Computed values

The reaction Si3H8(g) + H* → SiH3* + Si2H6(g) (exchange with a surface group; the molecule's Si atom gives one of its own H atoms to the leaving group, and takes the surface's) at a surface Si atom on Si(001)-(2×1)-H surface with the in-plane lattice strained +1.5% from its unstrained value (surface supercell of 2.44 nm²) was studied in RPBE//r2SCAN+rVV10 (remark: not checked against measurements), where its adsorption energy before reaction, E(adsorbed) − E(separated) equals 0.42 eV, its reaction energy from separated reactants to separated products equals -0.07 eV, its energy change from separated reactants to products still adsorbed on the surface equals 0.22 eV and its E_des (product) equals -0.30 eV.